Simulation summary

TaNb₂Mo₅(100) slab (No. 139), film thickness 6.7 Å by rMS-RPBEl => theoretical bandgap energy 0.0 eV
Zr₂Ti₂BiSb(100) slab (No. 107), film thickness 4.0 Å by DFT-LDA => DOS within ~0.2 eV of E_F 1.398 states/eV per atom
TiTaO₄(001) slab (No. 13), film thickness 7.5 Å by DFT (PBEsol) => surface energy per unit area 1.5 J m-2
MnNi₁₄Sn (No. 123), neutral nickel vacancy (V(Ni)) (site 2 of 5), simulation box of 32 atoms by DFT (PBEsol) => average nearest-neighbor outward relaxation at the defect site -0.021 angstrom, largest host-atom relaxation distance 0.042 angstrom
CaMnF₆(100) slab (No. 12), film thickness 3.9 Å by DFT (PBEsol) => ionization potential 7.5 eV
Eu2CN2Cl2 (C2/m), (100) surface, 9.4 Å film by HSE06 hybrid DFT => theoretical bandgap energy 1.9 eV
Y₄NbN₅(110) slab (No. 79), film thickness 15.8 Å by MS-PBEl => work function Φ 2.2 eV
PoHgSe₂ (No. 12), isolated sheet, 1L by HSEsol => theoretical bandgap energy 2.2 eV